First-principles data

compound & case & theory & remark & result \\
\hline
low-cristobalite SiO$_{2}$(101) carrying 4.9 NH$_{2}$ per 100 Å² & reaction N-H* + SiH(NMe2)3 → N-SiH(NMe2)2* + HNMe2 (first ligand exchange), 1.63 nm² supercell & HSE06-D3(BJ)//r2SCAN+rVV10 & the surface is metastable, as it has a lower form & E$_{LUMO}$ − E$_{vac}$ of the slab after reaction, with any gaseous byproduct removed -0.71 eV \\
Ge(111), with one H on each top Ge atom & etch step (*Ge)3Ge(OH) + H2O(g) + H2O(g) → (*Ge)2Ge(OH)2 + *GeH + H2O(g) (H2O breaking the Ge-Ge back bond, with a second H2O as the proton's relay), 1.25 nm² cell & HSE06-D3(BJ)//r2SCAN+rVV10 & its k-points omit Γ, so the gap may be too wide & vacuum-referenced energy of the slab's lowest unoccupied state after reaction and desorption of any volatile product -3.16 eV \\